DFT-HSE06 run on rhombohedral ordered Mg0.25Zn0.75S0.5Te0.5 in R3m, No. 160 (remark: doubtful: it includes the strain energy of another functional's geometry) finished: formation energy = -0.89 eV/atom
MS2 run on CaScS2 in P63/mmc (remark: doubtful: it includes the strain energy of another functional's geometry) finished: formation energy = -2.10 eV/atom
r²SCAN+D3(BJ) run on monoclinic V2CdCl6 in C2/m, No. 12 (remark: not the ground state) finished: formation energy = -1.61 eV/atom
DFT-PBEsol run on tetragonal CaMgSi in P4/nmm, No. 129 finished: formation energy = -0.43 eV/atom